Calculated properties

1. gaseous IrCp(CO)(PH3), name: carbonyl(cyclopentadienyl)(phosphine)iridium: ωB97M-V//ωB97X-D3(BJ) (remark: not checked against measurements; the ion is at best metastable; a dipole-bound anion wouldn't show in this basis) adiabatic electron affinity -0.20 eV
2. gaseous GeCl(NHMe2), name: chloro(dimethylamine)germanium: ωB97M-V//ωB97X-D3(BJ) (remark: not checked against measurements) adiabatic electron affinity (the anion is in loosely held pieces) 0.54 eV
3. gaseous IrOCl3, name: trichlorooxoiridium: ωB97M-V//ωB97X-D3(BJ) (remark: not checked against measurements; a ground state's spin is unsure) adiabatic electron affinity 3.87 eV
4. gaseous TaCl3(O2CH), name: trichloro(formato)tantalum: ωB97M-V//ωB97X-D3(BJ) (remark: not checked against measurements; a ground state's spin is unsure) adiabatic electron affinity 1.74 eV
5. gaseous CF3NF2, name: pentafluoromethylamine: B2GP-PLYP-D3(BJ)//ωB97X-D3(BJ) (remark: not checked against measurements) adiabatic electron affinity (the anion is much stretched) 1.74 eV, anion vertical detachment energy (the anion is much stretched) 4.15 eV
6. gaseous Ph, name: phenyl radical: PBE0-D3(BJ)//ωB97X-D3(BJ) (remark: this method's mean absolute error is over its lab check's limit) adiabatic electron affinity 0.92 eV
7. gaseous CoH2F, name: fluorodihydridocobalt: B2GP-PLYP-D3(BJ)//ωB97X-D3(BJ) (remark: not checked against measurements; a ground state's spin is unsure; a species has a lower, rearranged form; a structure keeps a stray imaginary mode) adiabatic electron affinity 2.92 eV
8. gaseous HfCp(NMe2)2, name: (cyclopentadienyl)bis(dimethylamido)hafnium: r2SCAN-D4//ωB97X-D3(BJ) (remark: not checked against measurements; more diffuse functions might bind the anion more; the ion is at best metastable) adiabatic electron affinity 0.03 eV, anion vertical detachment energy 0.06 eV
9. gaseous Si(SiH3)Cl3, name: trichloro(silyl)silane: ωB97M-V//ωB97X-D3(BJ) (remark: not checked against measurements) adiabatic electron affinity 0.57 eV, anion vertical detachment energy 2.72 eV
10. gaseous BH(NH3), name: amminehydridoboron: ωB97M-V//ωB97X-D3(BJ) (remark: not checked against measurements; a ground state's spin is unsure; the ion is at best metastable; a dipole-bound anion wouldn't show in this basis) adiabatic electron affinity (the anion is in loosely held pieces) -0.23 eV
11. gaseous Mn(MeCp)(CO)3, name: tricarbonyl(methylcyclopentadienyl)manganese: PBE0-D3(BJ)//ωB97X-D3(BJ) (remark: not checked against measurements; the double hybrid and the other functionals disagree; a structure keeps a stray imaginary mode; the ion is at best metastable; a dipole-bound anion wouldn't show in this basis) adiabatic electron affinity 0.09 eV
12. gaseous Ge(CH2Ph)Cl2, name: (benzyl)dichlorogermanium: ωB97M-V//ωB97X-D3(BJ) (remark: not checked against measurements) adiabatic electron affinity 3.12 eV